Computed values

dielectric-dependent range-separated hybrid r²SCAN run on CH on P's site in free-standing monolayer phosphorene finished: most stable charge state for EF at midgap = 0.00 e, only thermodynamically stable charge state = 0.00 e
dielectric-dependent range-separated hybrid r²SCAN run on Sn adsorbed on free-standing single-layer GaS finished: most stable charge state for EF at midgap = 1 e, most positive thermodynamically stable charge = 2 e, most negative thermodynamically stable charge = -1 e
r²SCAN+rVV10 run on C on Cl's site in free-standing monolayer BiOCl (remark: a further charge may be stable) finished: most stable charge state for EF at midgap = 2 e
rev-vdW-DF2 run on single Na atom adsorbed on a suspended 2H-MoTe₂ monolayer finished: most stable charge state for EF at midgap = 1 e
dielectric-dependent range-separated hybrid r²SCAN run on vacant S site in free-standing monolayer 1T-HfS₂ finished: most stable charge state for EF at midgap = 2 e, most positive thermodynamically stable charge = 2 e, most negative thermodynamically stable charge = 0.00 e
rev-vdW-DF2 run on single Br atom adsorbed on a suspended 2H-MoS₂ monolayer finished: most stable charge state for EF at midgap = 0.00 e
DFT-HSE06 run on an adatom of Cl on free-standing monolayer 1T-ZrSe2 finished: most stable charge state for EF at midgap = -1 e, most positive thermodynamically stable charge = 1 e, most negative thermodynamically stable charge = -1 e
DFT-HSE06 run on Cr on W's site beside O on Se's site in free-standing monolayer 2H-WSe2 finished: most stable charge state for EF at midgap = 0.00 e, most positive thermodynamically stable charge = 0.00 e, most negative thermodynamically stable charge = -1 e